formula, space group, case, functional, substitution energy [eV]
WC-type niobium(III) nitride, -, "As_Nb, 1 in 18", PET-OMAD-S (machine-learned potential), 4.5
monoclinic CsGaS3, #14, "In_Ga, 1 in 8", r2SCAN meta-GGA, 0.5